Calculated properties

LiMg2NpO6 (R3)
functional: r²SCAN shifted to the HSE06 gap
onset of direct absorption at 1 per μm: 3.06 eV
computed onset above band gap: 0.00 eV
onset of direct absorption at 10 per μm: 4.15 eV
direct absorption at 589 nm: 0.00 per μm
efficiency of an ideal solar cell 0.5 μm thick by direct absorption: 3.7 %

C33H33Fe3MoO3P3 (R3)
functional: r²SCAN+rVV10 shifted to the HSE06 gap
onset of direct absorption at 1 per μm: 4.52 eV
computed onset above band gap: 0.10 eV
onset of direct absorption at 10 per μm: 4.91 eV
direct absorption at 589 nm: 0.00 per μm
efficiency of an ideal solar cell 0.5 μm thick by direct absorption: 0.0 %

Rb3NpF8 (I4/mmm)
functional: r²SCAN shifted to the HSE06 gap
onset of direct absorption at 1 per μm: 5.31 eV
computed onset above band gap: 1.92 eV
onset of direct absorption at 10 per μm: 5.71 eV
direct absorption at 589 nm: 0.00 per μm
efficiency of an ideal solar cell 0.5 μm thick by direct absorption: 0.1 %

Sr2Cu(SeO3)3 (P-1)
functional: r²SCAN shifted to the HSE06 gap
onset of direct absorption at 1 per μm: 3.76 eV
computed onset above band gap: 0.01 eV
onset of direct absorption at 10 per μm: 4.39 eV
direct absorption at 589 nm: 0.00 per μm
efficiency of an ideal solar cell 0.5 μm thick by direct absorption: 0.3 %

C14H10O4 (P2/c)
functional: r²SCAN+rVV10 shifted to the HSE06 gap
onset of direct absorption at 1 per μm: 3.70 eV
computed onset above band gap: 0.45 eV
onset of direct absorption at 10 per μm: 4.68 eV
direct absorption at 589 nm: 0.00 per μm
efficiency of an ideal solar cell 0.5 μm thick by direct absorption: 0.5 %

AgSbF6 (P42/mcm)
functional: r²SCAN shifted to the HSE06 gap
onset of direct absorption at 1 per μm: 4.13 eV
computed onset above band gap: 0.43 eV
onset of direct absorption at 10 per μm: 5.54 eV
direct absorption at 589 nm: 0.00 per μm
efficiency of an ideal solar cell 0.5 μm thick by direct absorption: 0.0 %

RaInIO6 (P312)
functional: r²SCAN shifted to the HSE06 gap
onset of direct absorption at 1 per μm: 4.69 eV
computed onset above band gap: 0.77 eV
onset of direct absorption at 10 per μm: 5.18 eV
direct absorption at 589 nm: 0.00 per μm
efficiency of an ideal solar cell 0.5 μm thick by direct absorption: 0.0 %

RbPu(AsO4)2 (P-1)
functional: r²SCAN shifted to the HSE06 gap
onset of direct absorption at 1 per μm: 3.01 eV
computed onset above band gap: 0.32 eV
onset of direct absorption at 10 per μm: 3.68 eV
direct absorption at 589 nm: 0.00 per μm
efficiency of an ideal solar cell 0.5 μm thick by direct absorption: 4.4 %

CePuBr6 (C2/m)
functional: r²SCAN+rVV10 shifted to the HSE06 gap
onset of direct absorption at 1 per μm: 4.26 eV
computed onset above band gap: 0.89 eV
onset of direct absorption at 10 per μm: 4.80 eV
direct absorption at 589 nm: 0.00 per μm
efficiency of an ideal solar cell 0.5 μm thick by direct absorption: 0.2 %

BiMg2GaO6 (R3)
functional: r²SCAN shifted to the HSE06 gap
onset of direct absorption at 1 per μm: 2.84 eV
computed onset above band gap: 0.13 eV
onset of direct absorption at 10 per μm: 3.36 eV
direct absorption at 589 nm: 0.00 per μm
efficiency of an ideal solar cell 0.5 μm thick by direct absorption: 6.1 %

Tl2Mo7O22 (C2/c)
functional: r²SCAN shifted to the HSE06 gap
onset of direct absorption at 1 per μm: 3.89 eV
computed onset above band gap: 0.16 eV
onset of direct absorption at 10 per μm: 4.52 eV
direct absorption at 589 nm: 0.00 per μm
efficiency of an ideal solar cell 0.5 μm thick by direct absorption: 0.1 %

AuGaI3Br (P1)
functional: r²SCAN+rVV10 shifted to the HSE06 gap
onset of direct absorption at 1 per μm: 3.44 eV
computed onset above band gap: 0.41 eV
onset of direct absorption at 10 per μm: 3.96 eV
direct absorption at 589 nm: 0.00 per μm
efficiency of an ideal solar cell 0.5 μm thick by direct absorption: 1.5 %

LiMgGa2Br5 (Cmc21)
functional: r²SCAN+rVV10 shifted to the HSE06 gap
onset of direct absorption at 1 per μm: 3.39 eV
computed onset above band gap: 0.50 eV
onset of direct absorption at 10 per μm: 3.86 eV
direct absorption at 589 nm: 0.00 per μm
efficiency of an ideal solar cell 0.5 μm thick by direct absorption: 1.5 %

CuPuF6 (P-1)
functional: r²SCAN shifted to the HSE06 gap
onset of direct absorption at 1 per μm: 3.53 eV
computed onset above band gap: 0.09 eV
onset of direct absorption at 10 per μm: 4.16 eV
direct absorption at 589 nm: 0.00 per μm
efficiency of an ideal solar cell 0.5 μm thick by direct absorption: 1.1 %

CsBa2Co2F11 (I-4m2)
functional: r²SCAN+U shifted to the HSE06 gap
onset of direct absorption at 1 per μm: 4.30 eV
computed onset above band gap: 0.16 eV
onset of direct absorption at 10 per μm: 4.41 eV
direct absorption at 589 nm: 0.00 per μm
efficiency of an ideal solar cell 0.5 μm thick by direct absorption: 0.0 %

Bi4B6O15 (C2/c)
functional: r²SCAN shifted to the HSE06 gap
onset of direct absorption at 1 per μm: 4.77 eV
computed onset above band gap: 0.15 eV
onset of direct absorption at 10 per μm: 4.96 eV
direct absorption at 589 nm: 0.00 per μm
efficiency of an ideal solar cell 0.5 μm thick by direct absorption: 0.0 %